With optB88-vdW//r²SCAN+rVV10, we obtain for MoOCl4 adsorbed on a full inhibitor layer of acetylacetone (enol) (bound by Hacac → C5H7O2* + ½ H2; 3.3 per nm²), less one molecule per cell, on clean Mo(110) (1.54 nm² cell) (remark: not checked against measurements) an energy of molecular adsorption, with negative values meaning bound of -3.58 eV. With r²SCAN+rVV10, we obtain for dicarbonyl(methylcyclopentadienyl)(nitrosyl)molybdenum adsorbed on clean W(110) (1.13 nm² cell) (remark: the adsorbed molecule has a nearly broken bond) an energy of molecular adsorption, with negative values meaning bound of -7.07 eV. Calculations on RuO4 adsorbed on 4H-SiC(0001), with one OH on each top Si atom (0.98 nm² cell) with r²SCAN+rVV10 (remark: not checked against measurements; an electron probably moves on adsorption; on the hexagonally stacked one of this polytype's two terraces) yield an energy of molecular adsorption, with negative values meaning bound of -0.39 eV. With r²SCAN+rVV10, we obtain for MoO2Cl2 adsorbed on a full inhibitor layer of butylphosphonic acid (bound by BuPO3H2 + H* → PC4H10O3* + H2; 5.1 per nm²), less one molecule per cell, on Si(100)-(2×1):H with one H per dimer atom (1.18 nm² cell) (remark: not checked against measurements; includes a rearrangement of the surface) an energy of molecular adsorption, with negative values meaning bound of -0.95 eV. With optB88-vdW//r²SCAN+rVV10, we obtain for H2 adsorbed on a full inhibitor layer of aniline (bound by aniline → C6H6N* + ½ H2; 1.9 per nm²) on bare Ru(0001) (1.57 nm² cell) (remark: r2SCAN+rVV10 missed its lab check on layers' densities and losses) an energy of molecular adsorption, with negative values meaning bound of -0.31 eV. With rev-vdW-DF2//r²SCAN+rVV10, we obtain for (dimethylamino)trimethylsilane adsorbed on amorphous Si3N4 with 4.3 NH2 and 4.3 NH per nm² (1.16 nm² cell) (remark: not checked against measurements; one patch of a glass that a learned potential made; the slab has a lower form) an energy of molecular adsorption, with negative values meaning bound of -0.63 eV. With HSE06-D3(BJ)//r²SCAN+rVV10, we obtain for ethanol adsorbed on amorphous HfO2 surface bearing 6.7 OH groups per nm² (1.19 nm² cell) (remark: not checked against measurements; one patch of a glass that a learned potential made) an energy of molecular adsorption, with negative values meaning bound of -1.16 eV. Calculations on (cyclopentadienyl)tris(dimethylamido)hafnium adsorbed on a full inhibitor layer of benzotriazole (bound by benzotriazole + OH* → C6H4N3* + H2O; 2.1 per nm²), less one molecule per cell, on amorphous SiO2 surface bearing 4.1 OH groups per nm² (1.45 nm² cell) with ωB97M-V//r²SCAN+rVV10 (remark: not checked against measurements; one patch of a glass that a learned potential made; the reference layer relaxed to a lower form; the slab has a lower form) yield an energy of molecular adsorption, with negative values meaning bound of -1.10 eV. With optB88-vdW//r²SCAN+rVV10, we obtain for trichloro(cyclopentadienyl)hafnium adsorbed on a full inhibitor layer of butanethiol (bound by BuSH → C4H9S* + ½ H2; 6.1 per nm²), less one molecule per cell, on clean Cu(111) (1.48 nm² cell) (remark: not checked against measurements) an energy of molecular adsorption, with negative values meaning bound of -0.77 eV. Calculations on tricarbonyl(trimethylenemethane)ruthenium adsorbed on a full inhibitor layer of butanethiol (bound by BuSH + OH* → C4H9S* + H2O; 3.8 per nm²), less one molecule per cell, on amorphous RuO2 film on Ru(0001) bearing 3.8 OH/nm² (model of the native oxide on Ru) (1.57 nm² cell) with optB88-vdW//r²SCAN+rVV10 (remark: not checked against measurements; its electronic state is in doubt; one patch of a glass that a learned potential made; the reference layer relaxed to a lower form) yield an energy of molecular adsorption, with negative values meaning bound of -0.73 eV. With r²SCAN+rVV10, we obtain for tetrakis(dimethylamido)hafnium adsorbed on a full inhibitor layer of aniline (bound by aniline → C6H6N* + ½ H2; 2.0 per nm²), less one molecule per cell, on clean Co(0001) (1.47 nm² cell) (remark: not checked against measurements; it binds more strongly between the inhibitors) an energy of molecular adsorption, with negative values meaning bound of -1.25 eV. With r²SCAN+rVV10, we obtain for MoO2Cl2 adsorbed on a full inhibitor layer of trimethoxy(propyl)silane (bound by Si(nPr)(OMe)3 + H* → SiC5H13O2* + CH4O; 2.3 per nm²) on hydroxylated m-ZrO2(-111) with 4.5 bridging OH/nm² (1.33 nm² cell) (remark: not checked against measurements; includes a rearrangement of the surface) an energy of molecular adsorption, with negative values meaning bound of -0.37 eV. With rev-vdW-DF2//r²SCAN+rVV10, we obtain for Ge2H6 adsorbed on bare (100)-oriented Si0.5Ge0.5 surface reconstructed into a p(2×2) pattern of tilted dimers (1.22 nm² cell) (remark: not checked against measurements; one random arrangement of the alloy) an energy of molecular adsorption, with negative values meaning bound of -0.59 eV. With optB88-vdW//r²SCAN+rVV10, we obtain for H2 adsorbed on a full inhibitor layer of pivalic acid (bound by tBuCOOH + OH* → C5H9O2* + H2O; 3.6 per nm²) on amorphous Al2O3 surface bearing 7.2 OH groups per nm² (1.11 nm² cell) (remark: r2SCAN+rVV10 missed its lab check on layers' densities and losses; one patch of a glass that a learned potential made; the slab has a lower form) an energy of molecular adsorption, with negative values meaning bound of -0.07 eV. Calculations on (1,3-cyclohexadiene)(p-cymene)ruthenium adsorbed on amorphous WO3 with 4.1 OH per nm² (a model of tungsten's native oxide) (1.46 nm² cell) with HSE06-D3(BJ)//r²SCAN+rVV10 (remark: not checked against measurements; an electron probably moves on adsorption; its electronic state is in doubt; one patch of a glass that a learned potential made; the adsorbed molecule is an ion) yield an energy of molecular adsorption, with negative values meaning bound of -1.24 eV. Calculations on MoCl5 adsorbed on a full inhibitor layer of ethanol (bound by EtOH + OH* → C2H5O* + H2O; 4.7 per nm²) on amorphous Ta2O5 surface bearing 4.7 OH groups per nm² (1.27 nm² cell) with r²SCAN+rVV10 (remark: not checked against measurements; it binds more strongly between the inhibitors; one patch of a glass that a learned potential made; the slab has a lower form) yield an energy of molecular adsorption, with negative values meaning bound of -0.56 eV. Calculations on HfCl4 adsorbed on a full inhibitor layer of bis(dimethylamino)dimethylsilane (bound by SiMe2(NMe2)2 + H* → SiC4H12N* + C2H7N; 2.0 per nm²), less one molecule per cell, on amorphous TiO2 surface bearing 4.1 OH groups per nm² (1.46 nm² cell) with optB88-vdW//r²SCAN+rVV10 (remark: not checked against measurements; includes a rearrangement of the surface; one patch of a glass that a learned potential made) yield an energy of molecular adsorption, with negative values meaning bound of -1.81 eV. With optB88-vdW//r²SCAN+rVV10, we obtain for butanethiol adsorbed on Ge(100)-(2×1):H with one H per dimer atom (1.28 nm² cell) (remark: not checked against measurements) an energy of molecular adsorption, with negative values meaning bound of -0.50 eV.